Task: estimate the N12 result for NiGaSn [F-43m].
Answer: density of states within about 0.2 eV of the Fermi level 0.354 states/eV per atom and mean Fermi velocity 9.445 10⁵ m/s

Task: estimate the r2SCAN-L result for PtIr₂Cu₃ [P6̄m2, hexagonal] (+2.25% biaxial strain parallel to (0001)).
Answer: density of states within about 0.2 eV of the Fermi level 1.249 states/eV per atom and mean in-plane stress, positive in tension 8.418 GPa

Task: estimate the DFT-PBEsol result for TaMo4 [R-3m].
Answer: density of states within about 0.2 eV of the Fermi level 0.471 states/eV per atom

Task: estimate the DFT (r2SCAN) result for Zr₂Co₂Ag [Immm, orthorhombic] (+1.5% biaxial strain parallel to (001)).
Answer: density of states within about 0.2 eV of the Fermi level 0.560 states/eV per atom, spin polarisation near the Fermi level -3.09 %, largest spin moment on one atom 0.965 μB, energy relative to the unstrained cell 4.898 meV/atom and mean in-plane stress, positive in tension 3.058 GPa